Calculated properties

| Crystal | Symmetry | System | Theory | E_vac − E_F [eV] |
|---|---|---|---|---|
| Pr2Pt2In | P4/mbm | (100) surface plane, d_slab = 7.7 Å | DFT-PBEsol | 2.87 |
| BaAu4As2 | C2/m | (100) surface, 12.0 Å film | r2SCAN+D3(BJ)-ATM+SOC | 3.99 |